Computed values

PBEsol gives the band of the symmetric C-H stretch of CH3 bonded to N (the lower in wavenumber of 2 such; 2 modes per cell) at the reacting site after the step Ge-H* + Hf(NEtMe)4 → Ge-Hf(NEtMe)3* + HNEtMe on 2×1-reconstructed (100) face of germanium with one hydrogen atom chemisorbed on every dimer atom (supercell cross-section 1.3 nm²) (remark: not checked against measurements; the product may have lower forms) an infrared band strength per cell for out-of-plane polarisation of 3.4 km/mol.

PBEsol on rescaled r2SCAN geometries (VASP) predicts that arsenic replacing carbon at the intrinsic stacking fault on the (111) plane in carbon [Fd-3m] (charge state +1) (remark: not checked against measurements) has an E_seg at the site nearest the fault plane, negative for binding of -0.438 eV.

r2SCAN+rVV10 gives tricarbonyl(trimethylenemethane)ruthenium adsorbed on a full inhibitor layer of pivalic acid (bound by tBuCOOH + OH* → C5H9O2* + H2O; 2.8 per nm²) on a-SiO2 (4.1 OH/nm²) (simulation cell cross-section 1.45 nm²) (remark: not checked against measurements; one patch of a glass that a learned potential made; the slab has a lower form) an E_ads of the molecule (negative = bound) of -0.64 eV.

rev-vdW-DF2 predicts that Ir(111) with adsorbed BOC(CH3)(CHC(CH3)(O)) (remark: this method missed its lab check; some starts fell apart, so it may be short-lived) has a ΔE_form (ref. BH3(g), H2O(g), CH4(g), H2(g)) of 1.76 eV.

RPBE on r2SCAN geometries gives the twin lamella three spacings thick on (111) in Au [Fm-3m] (both faces together) (remark: not checked against measurements) a fault energy per unit area of 25.3 mJ/m².

HSE06 on r2SCAN geometries gives an extra Ru atom in amorphous TiO2 (mean over cells' lowest sites) (remark: not checked against measurements; a learned potential made the glass; a charge between them is left out, as it didn't stay on the guest) a (2+/0) thermodynamic transition level above the valence band edge of 3.42 eV.

scalar-relativistic ωB97M-V predicts that the Sn + W system (two neutral atoms in free space) (lowest state found, referenced to the free atoms) (remark: not checked against measurements; lacks spin-orbit coupling, which matters here) has an interatomic potential at 1.8 Å of 8.522 eV, an interatomic potential at 2 Å of 2.297 eV, an interatomic potential at 2.2 Å of -0.484 eV and an interatomic potential at 2.4 Å of -1.718 eV.

ωB97M-V/SMD//B3LYP-D4 with 12 explicit outer waters gives the aqueous complexation equilibrium WO2Cl(OH)2(H2O)⁻ + H⁺ + Cl⁻ = WO2Cl2(OH)(H2O)⁻ + H2O (remark: not checked against measurements, and ωB97M-V/SMD's mean absolute error on binding constants is 1.8 log units) a log10 equilibrium constant (25 °C) of -3.8 and a standard Gibbs free energy of reaction at 25 °C of 22.0 kJ/mol.

ωB97M(2) with measured sublimation enthalpies and rev-vdW-DF2's formation energy of the solid gives the reaction Ti(N(CH3)2)3Cp(g) + 2 SiH2I2(g) → TiSi2(s) + CpH(g) + 3 CH3NCH2(g) + H2(g) + 4 HI(g) (remark: the same calculation in ωB97M-V missed its lab check) a change in enthalpy on reaction, ΔH, at 298 K of 5.97 eV.

RPBE//rev-vdW-DF2 predicts that the reaction RhCl(PF3)2* + Si* → Rh(PF3)2* + SiCl* on Rh(111) precovered with 10.2 Si per nm² (1.57 nm² cell) (remark: an adsorbed state may be short-lived; it may split as it lands; the surface itself rearranges; the barrier may be too low, as DFT didn't follow the whole path) has a ΔE‡ from the separately adsorbed reactants of 0.54 eV.

PBEsol gives randomly distributed C interstitials in nickel monosilicide [Pnma] (12.0 for every 100 lattice sites, starting position chosen with an ML potential) (remark: the interstitials may not be on their most stable site; the lattice partly rebuilt itself on relaxing; a cell changed shape, which a film might not allow) a smallest nearest-neighbour separation between carbon atoms of 2.70 Å, a d_min(C–Ni) of 1.86 Å, a d_min(C–Si) of 1.80 Å, a smallest nearest-neighbour separation between nickel atoms of 2.32 Å, a d_min(Ni–Si) of 2.14 Å and a smallest nearest-neighbour separation between silicon atoms of 2.40 Å.

r2SCAN predicts that an extra Na atom in amorphous ZrO2 (charge +1, mean over cells) (remark: a learned potential made the glass) has a Bader charge on the sodium (Na) atom at the migration transition state of 0.84 e, a saddle-point net spin moment for migration of 0 μB, a minimum Na–neighbour separation at the saddle point of the migration path of 2.03 Å and a strain energy of the amorphous host at the migration saddle point of 1.95 eV.